Simulation summary

Within PET-OMat-S (machine-learned potential), a sheet of Sn2SiGeSe8 (+1.2% biaxial strain in its plane) is found to have an energy relative to the unstrained cell of 2.844 meV/atom and a mean in-plane stress, positive in tension of 0.916 N/m.
ordered AlTe0.5Se0.25S0.25 (#156) (+1.6% equibiaxial strain in (0001), other strain components zero) was studied in PBE0@PBE, where its calculated band gap equals 2.18 eV.